Crystal & Symmetry & Case & Method & Volume [Å³/atom] \\
\hline
ordered BaZr$_{0.5}$Ti$_{0.5}$O$_{3}$ & P4/mmm & at p = 2.5 GPa & rigid-ion Morse (force field) & 14 \\